{"formula": "an N dangling bond (backed by two Si) with added F near the interface of nitrided SiO2 on Si(001)", "case": "2.0 Å into the amorphous SiO2 from interface 2", "xc": "HISS", "remark": "one site in one model; the site was built around H, so may be tight; a lower structure may be missing; not checked against measurements", "binding energy (positive if bound) relative to a free F atom (charge 0 before and after) [eV]": 2.61, "binding energy (positive if bound) relative to a free F atom (Fermi level at the VBM of Si) [eV]": 2.61, "binding energy (positive if bound) relative to a free F atom (Fermi level at mid-gap of Si) [eV]": 1.96, "binding energy (positive if bound) relative to a free F atom (Fermi level at the CBM of Si) [eV]": 1.26}